Relaxed structures from a DFT study of W substituting for Ti at the coincidence interface of C54 TiSi2(001) with bcc Ta(110)

They can include metastable forms and reference structures, such as a clean host or a free molecule. Learned potentials proposed many of the starting structures, and made any amorphous part.

A slab (Si72Ta60Ti35W), relaxed in r2SCAN with the first 33 atoms held:
168
Lattice="7.1153 4.1324 0 -7.2 12.3972 0 0 0 33.49" pbc="T T F"
Ta 2.035 4.507 12.971
Ta -0.79 9.544 13.303
Ta -2.353 11.867 13.297
Ta -1.022 14.981 13.343
Ta 0.564 1.54 13.354
Ta 3.406 1.986 13.377
Ta -0.773 4.052 13.422
Ta 4.842 4.965 13.412
Ta -2.115 6.433 13.356
Ta 0.659 7.025 13.376
Ta 3.507 7.469 13.354
Ta -3.633 8.828 13.431
Ta 0.491 12.584 13.43
Ta 2.095 10.055 13.56
Ta -5.242 11.346 13.56
Si 4.44 3.232 15.46
Si -0.367 5.791 15.47
Si -2.848 10.268 15.456
Si -0.292 11.151 15.455
Si 2.057 1.671 15.593
Ti 2.036 4.512 15.587
Si -3.042 7.256 15.608
Si 2.013 7.353 15.588
Si -0.079 14.169 15.589
Si -0.278 2.968 15.663
Ti 6.833 4.409 15.73
Si 4.355 6.055 15.655
Ti -0.439 8.493 15.702
Ti 4.353 8.743 15.731
Ti -2.695 12.928 15.699
Ti 1.993 12.774 15.815
Si 1.973 9.988 16.05
Si -5.097 11.433 16.051
Ta 1.314 2.972 6.507
Ta 4.163 3.527 6.511
Ta -0.099 5.486 6.513
Ta 2.75 6.041 6.508
Ta 5.59 6.573 6.518
Ta -1.557 7.955 6.532
Ta 1.312 8.522 6.531
Ta 4.16 9.088 6.517
Ta -2.995 10.424 6.543
Ta -0.142 10.983 6.543
Ta 2.704 11.539 6.54
Ta -4.448 12.886 6.529
Ta -1.579 13.453 6.53
Ta 1.275 14.001 6.538
Ta -0.18 16.454 6.515
Ta 0.605 1.456 8.72
Ta -0.817 3.963 8.709
Ta 2.033 4.506 8.686
Ta 4.882 5.051 8.707
Ta -2.239 6.445 8.746
Ta 0.606 7.007 8.72
Ta 3.459 7.557 8.721
Ta -0.834 9.474 8.749
Ta -2.303 11.934 8.747
Ta -3.742 14.402 8.717
Ta -0.898 14.964 8.743
Ta -3.698 8.911 8.771
Ta 2.022 10.036 8.766
Ta -5.159 11.373 8.764
Ta 0.561 12.497 8.77
Ta 1.278 2.922 10.995
Ta 4.162 3.523 11.012
Ta 6.998 4.079 11.043
Ta -0.097 5.489 11.016
Ta 2.787 6.09 10.993
Ta 5.591 6.574 11.049
Ta -1.533 7.944 11.043
Ta 4.183 9.068 11.049
Ta -1.605 13.462 11.036
Ta 1.333 8.558 11.071
Ta -3.012 10.414 11.061
Ta -0.126 10.993 11.063
Ta 2.705 11.528 11.111
Ta -4.469 12.851 11.068
Ta 1.273 14.013 11.108
Si 3.285 3.851 17.74
Si 0.792 5.181 17.739
Ti 0.881 2.433 17.828
Si -1.468 3.818 17.812
Si 5.543 5.212 17.806
Ti -1.558 6.554 17.763
Ti 3.195 6.598 17.829
Si 0.838 7.959 17.815
Si -1.627 9.286 17.812
Si -1.502 12.128 17.799
Si -3.968 13.461 17.815
Ti -1.571 14.867 17.752
Si -3.897 7.973 17.908
Si -6.334 12.119 17.945
Si 0.767 13.449 17.898
Si 3.203 9.304 17.951
Ti -3.856 10.692 17.957
Ti 0.727 10.726 17.954
Si 5.647 3.845 19.941
Si 0.885 3.861 19.945
Si 3.174 5.17 19.943
Si -1.613 13.471 19.938
Si 0.84 1.087 19.998
Ti 3.235 2.469 19.956
Si -1.591 5.174 19.954
Ti 0.836 6.558 19.959
Ti 5.583 6.582 19.972
Si -1.506 7.955 19.95
Si 3.241 7.956 20.018
Si 0.789 9.277 20.006
Ti -1.558 10.711 19.974
Ti 3.191 10.709 20.025
Si -3.903 12.137 20.005
Si 0.844 12.115 20.031
Ti 0.816 14.842 20.02
Si -3.959 9.303 20.05
Si -0.301 1.779 22.079
Si 2.005 3.154 22.1
Ti -0.345 4.534 22.095
Ti 4.418 4.513 22.083
Si -2.671 5.909 22.14
Si 2.076 5.908 22.12
Si -0.388 7.241 22.124
Si 4.358 7.236 22.14
Ti -2.719 8.625 22.143
Ti 2.01 8.633 22.14
Si -5.072 10.044 22.146
Si -0.343 10.022 22.107
Si -2.786 11.389 22.124
Si 1.966 11.408 22.117
Ti -5.151 12.771 22.103
Ti -0.392 12.791 22.105
Si -2.733 14.174 22.1
Si -0.447 15.508 22.089
Si 2.151 1.768 24.193
Si -0.396 3.146 24.181
Si 4.376 3.122 24.245
Ti 6.818 4.492 24.195
Si -0.272 5.923 24.249
Si 2.07 10.085 24.233
Si -0.37 11.403 24.221
Si -0.327 14.179 24.248
Ti 2.021 4.53 24.328
Si 4.462 5.855 24.262
Si -2.91 7.242 24.273
Si 2.002 7.229 24.305
Ti 4.358 8.621 24.324
Ti -0.275 8.678 24.262
Si -2.691 10.009 24.299
Si -5.167 11.393 24.286
Ti -2.742 12.786 24.272
Ti 2.008 12.792 24.272
W 0.807 2.367 26.138
Si -1.818 6.155 26.098
Si 2.459 8.784 26.276
Si -1.406 12.02 26.318
Si -1.538 3.387 26.35
Ti 3.279 6.308 26.43
Ti 0.461 7.147 26.417
Si -1.566 9.447 26.442
Ti -3.894 10.745 26.402
Ti 0.821 10.715 26.377
Si -6.312 12.159 26.437
Si -4.126 13.452 26.421
Si 0.748 13.477 26.443
Ti -1.6 14.824 26.354
Si 3.179 3.553 26.5
Si 5.773 5.058 26.486
Si -4.256 8.172 26.68
Si 1.205 4.729 26.951

A slab (Si72Ta60Ti35W), relaxed in r2SCAN with the first 33 atoms held:
168
Lattice="7.1153 4.1324 0 -7.2 12.3972 0 0 0 33.49" pbc="T T F"
Ta 2.035 4.507 12.971
Ta -0.79 9.544 13.303
Ta -2.353 11.867 13.297
Ta -1.022 14.981 13.343
Ta 0.564 1.54 13.354
Ta 3.406 1.986 13.377
Ta -0.773 4.052 13.422
Ta 4.842 4.965 13.412
Ta -2.115 6.433 13.356
Ta 0.659 7.025 13.376
Ta 3.507 7.469 13.354
Ta -3.633 8.828 13.431
Ta 0.491 12.584 13.43
Ta 2.095 10.055 13.56
Ta -5.242 11.346 13.56
Si 4.44 3.232 15.46
Si -0.367 5.791 15.47
Si -2.848 10.268 15.456
Si -0.292 11.151 15.455
Si 2.057 1.671 15.593
Ti 2.036 4.512 15.587
Si -3.042 7.256 15.608
Si 2.013 7.353 15.588
Si -0.079 14.169 15.589
Si -0.278 2.968 15.663
Ti 6.833 4.409 15.73
Si 4.355 6.055 15.655
Ti -0.439 8.493 15.702
Ti 4.353 8.743 15.731
Ti -2.695 12.928 15.699
Ti 1.993 12.774 15.815
Si 1.973 9.988 16.05
Si -5.097 11.433 16.051
Ta 1.314 2.973 6.507
Ta 4.163 3.528 6.511
Ta -0.099 5.486 6.513
Ta 2.75 6.041 6.507
Ta 5.59 6.573 6.518
Ta -1.557 7.955 6.532
Ta 1.311 8.522 6.531
Ta 4.16 9.089 6.517
Ta -2.995 10.424 6.542
Ta -0.142 10.984 6.543
Ta 2.704 11.54 6.539
Ta -4.448 12.887 6.529
Ta -1.579 13.453 6.53
Ta 1.275 14.002 6.538
Ta -0.18 16.454 6.515
Ta 0.605 1.457 8.719
Ta -0.818 3.963 8.709
Ta 2.032 4.507 8.686
Ta 4.882 5.051 8.707
Ta -2.239 6.445 8.746
Ta 0.606 7.007 8.72
Ta 3.459 7.557 8.721
Ta -0.834 9.474 8.749
Ta -2.303 11.934 8.747
Ta -3.742 14.402 8.717
Ta -0.898 14.964 8.742
Ta -3.698 8.911 8.771
Ta 2.022 10.036 8.766
Ta -5.159 11.373 8.764
Ta 0.56 12.497 8.77
Ta 1.278 2.923 10.995
Ta 4.162 3.523 11.012
Ta 6.998 4.079 11.043
Ta -0.098 5.489 11.016
Ta 2.787 6.09 10.993
Ta 5.591 6.575 11.048
Ta -1.533 7.944 11.043
Ta 4.182 9.068 11.049
Ta -1.605 13.463 11.036
Ta 1.332 8.558 11.07
Ta -3.013 10.414 11.061
Ta -0.126 10.993 11.062
Ta 2.705 11.528 11.111
Ta -4.469 12.851 11.068
Ta 1.272 14.013 11.108
Si 3.284 3.849 17.736
Si 0.791 5.181 17.736
Ti 0.879 2.433 17.831
Si -1.466 3.818 17.811
Si 5.543 5.213 17.805
Ti -1.558 6.555 17.761
Ti 3.196 6.597 17.83
Si 0.838 7.958 17.814
Si -1.629 9.287 17.809
Si -1.502 12.127 17.797
Si -3.97 13.461 17.814
Ti -1.571 14.867 17.75
Si -3.898 7.974 17.908
Si 3.204 9.306 17.95
Si -6.335 12.118 17.945
Si 0.767 13.446 17.899
Ti -3.858 10.692 17.959
Ti 0.726 10.726 17.952
Si 5.645 3.848 19.938
Si 0.884 3.868 19.944
Si 3.173 5.167 19.942
Si -1.501 7.953 19.947
Si -1.617 13.47 19.933
Si 0.832 1.079 20
Ti 3.233 2.47 19.95
Si -1.585 5.172 19.953
Ti 0.837 6.556 19.956
Ti 5.584 6.583 19.967
Si 3.247 7.958 20.016
Si 0.794 9.276 20
Ti -1.564 10.713 19.971
Ti 3.195 10.707 20.028
Si -3.911 12.139 20.009
Si 0.843 12.111 20.031
Ti 0.81 14.839 20.02
Si -3.962 9.303 20.05
Si -0.309 1.78 22.081
Si 1.986 3.106 22.085
Ti -0.335 4.526 22.112
Ti 4.405 4.517 22.085
Si -2.665 5.905 22.142
Si 2.098 5.955 22.114
Si -0.381 7.224 22.113
Si 4.368 7.256 22.131
Ti -2.714 8.63 22.138
Ti 2.012 8.638 22.136
Si -5.078 10.044 22.143
Si -0.342 10.02 22.089
Si -2.794 11.39 22.122
Si 1.965 11.4 22.121
Ti -5.158 12.78 22.118
Ti -0.396 12.792 22.102
Si -2.748 14.17 22.089
Si -0.451 15.509 22.086
Si 2.06 1.774 24.235
Si -0.325 3.12 24.217
Si 4.381 3.122 24.219
W 2.027 4.5 24.213
Ti 6.794 4.495 24.2
Si 4.426 5.859 24.248
Si -2.926 7.248 24.241
Ti -0.333 8.667 24.224
Si -0.379 11.382 24.215
Si -0.331 14.172 24.238
Si -0.185 5.926 24.274
Si 1.982 7.292 24.322
Si -2.683 10.015 24.304
Si 2.053 10.068 24.25
Si -5.169 11.394 24.284
Ti -2.76 12.795 24.274
Ti 2.002 12.791 24.268
Ti 4.39 8.628 24.353
Si -1.754 6.272 26.067
Si -1.436 3.521 26.338
Si -1.415 12.017 26.309
Ti -1.635 14.784 26.326
Ti 0.808 2.386 26.37
Si 3.232 3.76 26.395
Si 5.584 5.046 26.376
Ti 3.269 6.474 26.379
Si 2.556 8.923 26.36
Ti -3.881 10.748 26.384
Ti 0.833 10.758 26.397
Si -6.364 12.056 26.387
Si 0.757 13.534 26.428
Si -4.086 13.551 26.359
Ti 0.444 7.447 26.491
Si -1.522 9.434 26.482
Si -4.27 8.219 26.69
Si 1.197 4.895 26.772

A slab (Si72Ta60Ti35W), relaxed in r2SCAN with the first 33 atoms held:
168
Lattice="7.1153 4.1324 0 -7.2 12.3972 0 0 0 33.49" pbc="T T F"
Ta 2.035 4.507 12.971
Ta -0.79 9.544 13.303
Ta -2.353 11.867 13.297
Ta -1.022 14.981 13.343
Ta 0.564 1.54 13.354
Ta 3.406 1.986 13.377
Ta -0.773 4.052 13.422
Ta 4.842 4.965 13.412
Ta -2.115 6.433 13.356
Ta 0.659 7.025 13.376
Ta 3.507 7.469 13.354
Ta -3.633 8.828 13.431
Ta 0.491 12.584 13.43
Ta 2.095 10.055 13.56
Ta -5.242 11.346 13.56
Si 4.44 3.232 15.46
Si -0.367 5.791 15.47
Si -2.848 10.268 15.456
Si -0.292 11.151 15.455
Si 2.057 1.671 15.593
Ti 2.036 4.512 15.587
Si -3.042 7.256 15.608
Si 2.013 7.353 15.588
Si -0.079 14.169 15.589
Si -0.278 2.968 15.663
Ti 6.833 4.409 15.73
Si 4.355 6.055 15.655
Ti -0.439 8.493 15.702
Ti 4.353 8.743 15.731
Ti -2.695 12.928 15.699
Ti 1.993 12.774 15.815
Si 1.973 9.988 16.05
Si -5.097 11.433 16.051
Ta 1.314 2.972 6.507
Ta 4.163 3.527 6.511
Ta -0.099 5.486 6.513
Ta 2.75 6.041 6.508
Ta 5.59 6.573 6.518
Ta -1.557 7.955 6.532
Ta 1.311 8.522 6.531
Ta 4.16 9.089 6.517
Ta -2.995 10.424 6.543
Ta -0.142 10.984 6.543
Ta 2.704 11.539 6.539
Ta -4.448 12.887 6.529
Ta -1.579 13.453 6.53
Ta 1.275 14.002 6.538
Ta -0.18 16.454 6.515
Ta 0.606 1.456 8.72
Ta -0.818 3.963 8.709
Ta 2.032 4.507 8.686
Ta 4.882 5.051 8.707
Ta -2.239 6.445 8.746
Ta 0.606 7.007 8.72
Ta 3.459 7.557 8.721
Ta -0.834 9.474 8.749
Ta -2.303 11.934 8.747
Ta -3.742 14.402 8.717
Ta -0.898 14.964 8.742
Ta -3.698 8.911 8.771
Ta 2.022 10.036 8.766
Ta -5.159 11.373 8.764
Ta 0.561 12.497 8.77
Ta 1.278 2.923 10.995
Ta 4.162 3.523 11.012
Ta 6.998 4.079 11.043
Ta -0.098 5.489 11.017
Ta 2.787 6.09 10.993
Ta 5.591 6.575 11.049
Ta -1.533 7.944 11.043
Ta 4.183 9.068 11.049
Ta -1.605 13.463 11.036
Ta 1.332 8.558 11.07
Ta -3.012 10.414 11.061
Ta -0.126 10.993 11.062
Ta 2.705 11.528 11.111
Ta -4.468 12.851 11.068
Ta 1.272 14.013 11.108
Si 3.287 3.855 17.743
Si 0.79 5.178 17.748
Ti 0.882 2.436 17.835
Si -1.464 3.816 17.82
Si 5.542 5.214 17.813
Ti -1.558 6.55 17.76
Ti 3.197 6.595 17.835
Si 0.841 7.952 17.817
Si -1.626 9.282 17.804
Si -1.502 12.13 17.794
Si -3.966 13.469 17.811
Ti -1.567 14.87 17.752
Si -3.9 7.966 17.901
Ti -3.853 10.693 17.946
Si -6.331 12.127 17.947
Si 0.77 13.449 17.897
Si 3.201 9.298 17.953
Ti 0.725 10.721 17.953
Si 5.644 3.851 19.948
Si -1.488 7.945 19.939
Si -1.615 13.474 19.93
Si 0.825 1.087 20.011
Ti 3.224 2.471 19.955
Si 0.894 3.865 19.965
Si -1.577 5.169 19.96
Si 3.173 5.168 19.958
Ti 0.845 6.556 19.97
Ti 5.587 6.582 19.988
Si 3.248 7.952 20.031
Si -3.958 9.31 20.024
Si 0.794 9.274 20.009
Ti -1.553 10.706 19.96
Ti 3.199 10.707 20.025
Si -3.922 12.137 19.986
Si 0.837 12.113 20.022
Ti 0.803 14.845 20.017
Si -0.296 1.786 22.123
Si 2.003 3.138 22.141
Ti -0.339 4.521 22.128
Ti 4.419 4.519 22.101
Si -2.667 5.886 22.141
Si 2.069 5.896 22.145
Si -0.388 7.226 22.133
Ti -2.719 8.607 22.088
Ti 2.002 8.63 22.148
Si -5.088 10.023 22.109
Si -0.337 10.032 22.121
Si -2.787 11.388 22.067
Si 1.949 11.396 22.1
Ti -5.136 12.796 22.103
Ti -0.4 12.788 22.095
Si -2.736 14.191 22.07
Si -0.443 15.523 22.11
Si 4.37 7.254 22.152
Si 4.387 3.094 24.237
Ti 6.829 4.493 24.249
Si -2.944 7.249 24.204
Si -2.635 9.992 24.171
Si 2.026 10.114 24.245
Si -5.188 11.387 24.199
Ti -2.743 12.78 24.189
Ti 1.987 12.785 24.24
Si -0.32 14.171 24.248
Si 2.13 1.758 24.288
Si -0.305 3.125 24.268
Si -0.281 5.895 24.273
Si 4.458 5.876 24.253
Si 1.992 7.248 24.301
Ti -0.282 8.667 24.276
Si -0.416 11.43 24.263
Ti 2.029 4.527 24.371
Ti 4.346 8.629 24.371
Si -1.875 6.364 26.082
W -3.869 10.671 26.127
Si 2.373 8.863 26.279
Ti 0.843 2.285 26.42
Si -1.426 3.49 26.367
Si 5.546 5.093 26.361
Ti 3.28 6.459 26.406
Ti 0.51 7.045 26.41
Si -1.534 9.596 26.385
Ti 0.78 10.863 26.412
Si -6.15 12.006 26.425
Si -1.662 12.075 26.426
Si -3.912 13.278 26.443
Ti -1.547 14.767 26.373
Si 3.406 3.737 26.476
Si 0.901 13.625 26.468
Si -4.171 8.163 26.624
Si 1.386 4.718 27.034
